At the DFT (PBEsol) level, ZrVGe in I4/mmm shows a net moment of 0.0 μB per atom.
According to DFT (r2SCAN), orthorhombic Al1 Be2 Li1 S4 in #31 has a net moment of 0.0 μB per atom.
At the DFT (PBE) level, chalcopyrite MgSiAs2 shows a net moment of 0.0 μB per atom.
According to DFT (r2SCAN), tetragonal Mg2 S4 Si1 in #121 has a net moment of 0.0 μB per atom.
According to r2SCAN+U, Mg2Fe2O5 in P21/c has a net moment of 0.0 μB per atom.
According to r2SCAN+rVV10, tetragonal Ca1 Li2 S4 Sn1 in #121 has a net moment of 0.0 μB per atom.
At the HSEsol level, trigonal Be4 Mg1 N4 Zn1 in #164 shows a net moment of 0.0 μB per atom.
At the r2SCAN+U level, trigonal F3 Fe1 Na4 O2 in #156 shows a net moment of 0.0 μB per atom.
At the r2SCAN+rVV10 level, orthorhombic F4 Pd1 in #65 shows a net moment of 0.0 μB per atom.
At the DFT (r2SCAN) level, cubic Au3 Cs3 Sb2 in #217 shows a net moment of 0.0 μB per atom.
At the r2SCAN+U level, orthorhombic Cs1 Fe1 O2 in #19 shows a net moment of 0.0 μB per atom.
According to hybrid DFT (HSE06), trigonal F6 Hf1 Tl2 in #164 has a net moment of 0.0 μB per atom.
According to r2SCAN+U, rhombohedral Ca1 F6 Sn1 in #148 has a net moment of 0.0 μB per atom.
According to DFT (r2SCAN), tetragonal Cl4 Cs1 Tl1 in #88 has a net moment of 0.0 μB per atom.
According to DFT (r2SCAN), tetragonal Be1 Ge1 Yb1 in #129 has a net moment of 0.0 μB per atom.
At the r2SCAN+rVV10 level, trigonal Ag2 Cs1 K1 Te2 in #164 shows a net moment of 0.0 μB per atom.